DFT results

| crystal | space group | system | functional | remark | result |
|---|---|---|---|---|---|
| amorphous multicomponent oxide with In, Ga and Zn cations in a mole ratio of 3:1:2 | - | O atom (bonded to 1 In and 2 Ga; 3.59 Å from the defect) at interstitial H (charge -1; as a hydroxyl; nearest metals Ga at 2.5 Å, In at 2.8 Å, Zn at 2.8 Å, Zn at 3.2 Å and Ga at 3.3 Å) | LAK on r²SCAN geometries | such values missed their lab check; a learned potential made the glass; it may ionize in a larger cell; metals trap two of the electrons, and in HSE06 such forms are almost never as stable as charge +1 | quadrupole coupling C_Q of ¹⁷O 3.66 MHz |
| Si0.5Ge0.5(100)-(2×1), with one H on each dimer atom | - | etch step (*GeH)(*Si)2Si(OH) + H2O(g) → (*Si)2Si(OH)2 + *GeH2 (H2O breaking the Si-Ge dimer bond), at the Si that starts bonded to O at 1.66, Si at 2.35, Si at 2.36 and Ge at 2.47 Å, whose 2.47 Å bond breaks, 1.22 nm² cell | transition-state theory on HSE06-D3(BJ)//r²SCAN+rVV10 with a ωB97M-V cluster correction | r2SCAN+rVV10 missed its lab check on barriers; one random arrangement of the alloy | log10 of the rate of crossing the barrier in s⁻¹ (from the gas at 1 Torr, per free site, 25 °C) -11.5; log10 of the rate of crossing the barrier in s⁻¹ (from the gas at 1 Torr, per free site, 250 °C) -5.7; log10 of the rate of crossing the barrier in s⁻¹ (from the gas at 1 Torr, per free site, 600 °C) -2.5; log10 of the rate constant of crossing the barrier in s⁻¹ (from the adsorbed state, 25 °C) -7.6; log10 of the rate constant of crossing the barrier in s⁻¹ (from the adsorbed state, 250 °C) 0.6; log10 of the rate constant of crossing the barrier in s⁻¹ (from the adsorbed state, 600 °C) 4.9 |
| Mo(110) with one threefold-site O atom per two top-layer Mo atoms (2×1 periodicity) | - | adsorbed product of the step H2 → H* + H* (H2 dissociates at a bond to H), 0.89 nm⁻² coverage | r²SCAN on r²SCAN+rVV10 geometries | the product may have lower forms | work function with the adsorbate 5.20 eV |
| Sc-substituted m-phase Hf₀.₅Zr₀.₅O₂ (P21/c) with a Sc cation fraction of 6.25% and a compensating O-vacancy fraction of 1.56% | - | film constrained in plane to the (001) net of the polar phase, biaxially strained by -3%, own lowest-energy orientation, alloy modeled by one Hf₁₅Zr₁₅Sc₂O₆₃ SQS | HSE06 on r²SCAN+rVV10 geometries | not checked against measurements | calculated band gap (counting any defect levels) 5.19 eV |
| CaF2-type CoSi₂ | - | ruthenium-on-cobalt substitution (Ru_Co) | DFT-PBEsol | not checked against measurements | isotropic principal value of the elastic dipole (positive if it expands the crystal) 8.5 eV |
| bare tungsten(110) | - | reaction Ru(tmm)(CO)3 → C7H5O3Ru* + H* (by C-H scission; Ru(tmm)(CO)3 = tricarbonyl(trimethylenemethane)ruthenium) at a full inhibitor layer of (dimethylamino)trimethylsilane (bound by SiMe3(NMe2) → SiC5H14N* + ½ H2; 2.0 per nm²), 1.48 nm² periodic slab, gas held at 10 Pa | transition-state theory on optB88-vdW//r²SCAN+rVV10 | not checked against measurements; with estimated vibrations | Arrhenius activation energy of the reaction from the adsorbed state (250 °C) 0.91 eV; log10 of the rate constant of the reaction from the adsorbed state in s⁻¹ (250 °C) 1.5; log10 of the reverse rate constant in s⁻¹ (250 °C) 5.7; log10 of the reaction probability per collision (250 °C) -12.1 |
| loss of Br⁻ from CrO₂Br on gas-phase electron attachment to leave neutral CrO₂ | - | - | CCSD(T)//ωB97X-D3(BJ) | not checked against measurements; some of this molecule's thresholds have a large triples correction; spin-contaminated | thermochemical threshold energy at 0 K -0.19 eV |
| o-HfO₂ | Pca2₁ | carbon-on-oxygen substitution next to a titanium-on-hafnium substitution (C_O–Ti_Hf), most stable geometry for each charge state | hybrid DFT (HSE06) | not checked against measurements | lowest principal value of the elastic dipole (positive if it expands the crystal) (charge -2, Fermi level at the valence band top) 1.2 eV; middle principal value of the elastic dipole (positive if it expands the crystal) (charge -2, Fermi level at the valence band top) 6.6 eV; highest principal value of the elastic dipole (positive if it expands the crystal) (charge -2, Fermi level at the valence band top) 10.7 eV |
| the gas-phase reaction VCl4 + H2O → VCl3(OH) + HCl | - | - | r²SCAN-D4//PBE0-D3(BJ) | not checked against measurements; the barrier from the reactants' complex may be much higher | activation enthalpy at 298 K (one step, from separated reactants) 27.5 kJ/mol |
| an O vacancy near the interface of monoclinic HfO2(001) on amorphous SiO2 | - | 1.5 Å into the monoclinic HfO2 from interface 1, total charge +1, reaction: H in the O vacancy → the vacancy + H on a nearby anion | HISS | one path at one site in one model; not checked against measurements | forward barrier 2.52 eV; reverse barrier 0.70 eV; reaction energy (final less initial state) 1.82 eV |
| hexagonal Ti₅Si₃ | P6₃/mcm | Li in solid solution, rich conditions defined by equilibrium with the elemental solids or by vacancy formation energies falling to zero, other intermetallic or compound phases disregarded | optB86b-vdW on r²SCAN geometries | not checked against measurements | equilibrium activation energy of diffusion as an interstitial, from its most stable site (Ti-rich) 0.64 eV; equilibrium activation energy of diffusion as an interstitial, from its most stable site (Si-rich) 1.85 eV |
| one I atom in Pt(111) (substitutional site, top surface layer) | - | I moves off-site on relaxation | BEEF-vdW on rescaled rev-vdW-DF2 geometries | the same calculation in rev-vdW-DF2 missed its lab check on pure metals | substitution energy (I taken from gaseous HI minus ½ H2, Pt returned to solid Pt) -0.85 eV; segregation energy (from the like site 4.6 Å deep, negative if this site is favored) -2.88 eV |